DFT results

According to r²SCAN + spin-orbit coupling, conduction electrons in laurite (ruthenium disulphide) (remark: The undoped crystal's own electrons and holes change the coefficient by 10 μV/K or more up to 10¹⁸ per cm³ at 900 K, and the second set's often at heavier doping and lower temperature too. Those values hang on the gap, and on giving electrons and holes the same relaxation time. r2SCAN usually makes a gap too narrow. HSE06 gives these bands a gap of 1.72 eV) has a highest power factor over relaxation time (300 K) of 2.5 ×10¹⁰ W/(m K² s), a highest power factor over relaxation time (600 K) of 6.8 ×10¹⁰ W/(m K² s) and a highest power factor over relaxation time (900 K) of 12 ×10¹⁰ W/(m K² s). At the r2SCAN level, Ca<sub>2</sub>IN (P6<sub>3</sub>/mmc) shows a rms displacement along one axis at 0 K (Ca) of 0.050 Å, a rms displacement along one axis at 0 K (N) of 0.064 Å and a rms displacement along one axis at 0 K (I) of 0.040 Å. According to HSE06 + spin-orbit coupling, holes in thortveitite (Sc2Si2O7) (C2/m) has a highest power factor over relaxation time (300 K) of 14 ×10¹⁰ W/(m K² s), a highest power factor over relaxation time (600 K) of 25 ×10¹⁰ W/(m K² s) and a highest power factor over relaxation time (900 K) of 27 ×10¹⁰ W/(m K² s). According to r2SCAN, stillwellite-type BLaO<sub>5</sub>Si (P3<sub>1</sub>) (temp. 300 K) has a lattice thermal conductivity of 3.9 W/(m K), an isotopically pure lattice thermal conductivity of 3.9 W/(m K), a lattice thermal conductivity in 100 nm grains of 2.8 W/(m K), a lattice thermal diffusivity of 1.7 mm²/s, an isochoric heat capacity of 2.23 MJ/(m³ K) and a heat capacity weighted anharmonic linewidth percent of frequency of 1.6.